DFT results

Compound, Space group, System, Theory, Remark, Result
CaCoIrP₂, "I-4m2, No. 119", -, r2SCAN + spin-orbit coupling, -, local orbital moment on Co for spin quantisation along the c axis 0.025 μB; orbital magnetic moment of cobalt with spins along [1 −1 0] 0.013 μB
amorphous Sc2O3 on monolayer WS2, -, -, r²SCAN, a learned potential made the glass; this method failed its lab check, gate insulator density ρ_ins 3.718 g/cm3; gate dielectric optical permittivity ε_opt 4.258
SrBi₂O₄, "C2/m, No. 12", O interstitial, r2SCAN+rVV10 with HSE06 band edges, -, E_CBM - E(0/1−) 1.66 eV
BaO-terminated cubic perovskite-type BaTiO₃ (001) with a Pt (111) overlayer, -, -, r2SCAN+rVV10, -, separation between the metal and substrate slabs 3.21 Å